| compound | space group | method | atomic volume [Å^3/atom] |
|---|---|---|---|
| SnZnCuAgSe$_{4}$ | #82 | PBEsol | 24.1 |
| Ru$_{5}$Ta | #38 | PBEsol | 14.0 |